DFT results

Compound	Space group	Case	Functional	Remark	Result
amorphous In-Ga oxide (In:Ga = 1:1)	-	O atom (bonded to 2 In and 1 Ga; 3.12 Å from the defect) at an O vacancy (charge 0; the missing O was bonded to 3 In and 1 Ga; nearest metals Ga at 1.7 Å, In at 2.0 Å, In at 2.5 Å, In at 2.7 Å and In at 3.2 Å)	DFT (r2SCAN)	such values missed their lab check; a learned potential made the glass; it may ionize in a larger cell	quadrupole coupling C_Q of ¹⁷O 5.71 MHz; field-gradient asymmetry η 0.66
SiO2(101) surface in the α-cristobalite phase with a silanol number of 4.9 OH/nm² (single silanols)	-	etch step (*O)2SiF2 + PF3(g) → (*O)SiF3 + *OPF2 (PF3 breaking the Si-O back bond; once the site has reacted with 1 HF), 1.63 nm² cell	r2SCAN+rVV10	charges from the smooth valence density	Bader charge of the reacting Si atom at the transition state 3.30 e; Bader charge of the reacting O atom at the transition state -1.52 e; Bader charge of the reacting P atom at the transition state 2.23 e; Bader charge of the reacting F atom at the transition state -0.79 e
isolated neutral K–Tc diatomic system	-	lowest electronic state found, relative to the separate atoms	scalar-relativistic PBE0	not checked against measurements	interaction energy (2 Å apart) 1.887 eV; interaction energy (2.2 Å apart) 0.773 eV; interaction energy (2.4 Å apart) 0.050 eV; interaction energy (2.6 Å apart) -0.428 eV
OH⁻ formation from SnH(OH)3 by gas-phase DEA with loss of neutral SnH(OH)2	-	-	B2GP-PLYP-D3(BJ)//ωB97X-D3(BJ)	not checked against measurements	thermochemical threshold energy at 0 K 2.15 eV
melt-quenched amorphous InGaZnO4 (quench rate 3 K/ps)	-	H atom (of a hydroxyl; nearest O at 0.969 and 2.49 Å; its O has Ga at 1.87 Å (which has 4 O), Zn at 2.01 Å (4 O)) at interstitial H (charge -1; as a hydroxyl; nearest metals Ga at 2.4 Å, Zn at 2.5 Å, Zn at 2.9 Å, Zn at 2.9 Å and Ga at 3.1 Å)	LAK on r2SCAN geometries	such values missed their lab check, which had only other elements; a learned potential made the glass; metals trap two of the electrons, and in HSE06 such forms are almost never as stable as charge +1	quadrupole coupling C_Q of ²H 0.292 MHz; field-gradient asymmetry η 0.06
gas-phase dissociative electron attachment e⁻ + SiMe3(CH2Ph) → SiMe3 + CH2Ph⁻	-	-	B2GP-PLYP-D3(BJ)//ωB97X-D3(BJ)	not checked against measurements	thermochemical threshold energy at 0 K 2.58 eV
platinum monosilicide	#62	substitutional nickel on the platinum site (Ni_Pt)	DFT (r2SCAN)	not checked against measurements; the crystal distorts easily, so it may depend on the cell	formation energy relative to that of Ni's most stable site (extreme Pt-rich limit, where a native defect costs no energy) 0.00 eV; formation energy relative to that of Ni's most stable site (extreme Si-rich limit, where a native defect costs no energy) 0.00 eV; formation energy relative to that of Ni's most stable site (chemical potentials midway between their two extremes) 0.00 eV
gadolinium- and germanium-doped Pca2_1 Hf0.5Zr0.5O2 with the two dopants on 12.5% and 6.25% of the cation sites respectively and 3.12% of the O sites vacant for charge compensation	-	stress-free, one quasi-random Hf13Zr13Gd4Ge2O62 cell, single domain, axis 1 the long one and 3 along the polarization as counted from fluorite	DFT (LDA)	not checked against measurements	elastic constant C44 63 GPa; elastic constant C55 46 GPa; elastic constant C66 93 GPa
pristine W(110)	-	surface W atom (bonded to 10 W, and to Si of the adsorbate; 0.1 Å above the adsorbate-free surface's top heavy atom; one of 3 alike) beside reacted Si(nPr)Cl3 (split into C3H7Si (on W) and 3 × Cl (on W)), coverage 0.88 per nm²	RPBE ΔSCF on r2SCAN+rVV10 geometries	its lab check passed, but had no case like this; other products may be lower	core-level W 4f7/2 binding energy (from the Fermi level, calibrated to one measured line) 31.22 eV; core-level W 4f7/2 binding-energy shift (relative to the substrate's own line) -0.17 eV
amorphous In-Ga-Zn oxide (In:Ga:Zn = 5:1:6)	-	O atom (bonded to 1 In and 2 Zn; to 2 In and 2 Zn without the defect; 3.41 Å from the defect) at interstitial H (charge -1; as H on metal; nearest metals Zn at 1.6 Å, Zn at 1.7 Å, In at 2.7 Å, In at 3.4 Å and Ga at 3.6 Å)	LAK on r2SCAN geometries	such values missed their lab check; a learned potential made the glass; usually not the lowest form at this charge; includes a lasting rearrangement of the glass	quadrupole coupling C_Q of ¹⁷O 3.52 MHz
intermediate in the aqueous cleavage of the Si-O bond of Si(OSiH3)2(CH3)-OSiH3 (a cluster model of a low-k organosilicate) by water (helped by NH3)	-	3 further explicit waters, etchant at 1 mol/L, associative path; at this point: adduct	B3LYP-D4/C-PCM	-	Si-O distance (bond to the leaving group) 1.821 Å
isolated slab with 2 metal-atom layers built from bulk P42/nmc HfO2 in the (001) orientation	-	indexed on a 3.6 × 3.6 × 5.2 Å cell, in-plane lattice relaxed, with areas as cut, bare, held to its symmetry	r2SCAN+rVV10	not checked against measurements; keeps its phase only while its symmetry is held	surface energy (mean of both faces) 1.02 J/m²; energy relative to the bulk monoclinic (P21/c) phase 933.5 meV per cation; magnitude of the difference between its faces' vacuum levels 0.00 eV